Simulation summary

Formula  Symmetry  System  observed  Theory  Remark  Result
Hf₂NbTi₂C₅  Imm2, No. 44  -  -  r2SCAN meta-GGA  -  ΔHf -1.02 eV/atom
LaAuAl3  I4mm  Pd substituting for Au, 1 in 5  -  revPBE  doubtful: it includes the strain energy of another functional's geometry  substitution energy -0.27 eV
MAX-phase Ti₂CGe  -  Sc_Ti center, 1 in every 16 substituted  -  r2SCAN meta-GGA  doubtful: it includes the strain energy of another functional's geometry  substitution energy 0.30 eV
TaNbP2  Imm2  (100) surface, 6.6 Å film  -  DFT (PBE)  -  average nearest-neighbor distance 2.482 Å; slab thickness d between the centres of the outermost atoms 5.086 Å; minimum distance between any two atoms 2.459 Å
Mo₃InTe₃(0001) surface  P6₃/m, No. 176  4.6 Å thick film  bulk Mo3InTe3 (P63/m): band gap 0 eV (a metal, no gap)  HSEsol  doubtful: the step to a band edge, which was taken from another method's bands, may not hold here  calculated energy gap 0.00 eV
Sn₃GeSi₂N₈  Pm, No. 6  Si_Sn⁰ center (site 1 of 3), 28-atom cell, μi = μi(pure element)  -  DFT (PBEsol)  -  defect formation enthalpy ΔHf -3.16 eV
Ga5P2As3  Imm2  (100) surface, 3.9 Å film  -  DFT (PBEsol)  -  ionization potential 5.35 eV
InAl2Sb3  P3m1  (11-20) surface, 9.0 Å film  -  DFT (PBE)  -  average nearest-neighbor distance 2.708 Å; slab thickness d between the centres of the outermost atoms 7.727 Å; minimum distance between any two atoms 2.669 Å
Zr3NbN4  Cmmm  neutral Zr vacancy (site 1 of 2), 32-atom cell  -  DFT (PBEsol)  -  average nearest-neighbor outward relaxation at the defect site 0.054 Å; largest host-atom relaxation distance 0.140 Å
B1 MgO(001) surface  -  10.5 Å thick film  bulk MgO (magnesia, Fm-3m): band gap 7.8 eV  PBE0@PBE  -  calculated lowest direct band-gap energy E_dir 5.906 eV
TiTaSi₄  Amm2, No. 38  V_Ti⁰ center, 30-atom cell, μi = μi(pure element)  -  DFT (PBE)  doubtful: it includes the strain energy of another functional's geometry  defect formation enthalpy ΔHf 1.63 eV
MoTe₄Br  P-1, No. 2  2D slab, 2 monolayers  -  r2SCAN+rVV10  -  conduction band minimum below the vacuum level 4.01 eV
SnGeSe₂(11-20) surface  R3m, No. 160  8.2 Å thick film  -  optB88-vdW  -  ionization potential 5.05 eV
Ba₂LaCu₂TaO₈  P4/mmm, No. 123  Ta_Cu⁰ center, 28-atom cell, μi = μi(pure element)  -  DFT (PBEsol)  -  defect formation enthalpy ΔHf -4.22 eV
fluorite CdF2  Fm-3m  (111) surface, 12.7 Å film  -  PW91  doubtful: it includes the strain energy of another functional's geometry  γ_surf 0.33 J/m2
Ni₃Sn₄(001) surface  C2/m, No. 12  5.0 Å thick film  -  DFT (PBEsol)  -  γ_surf 1.02 J/m2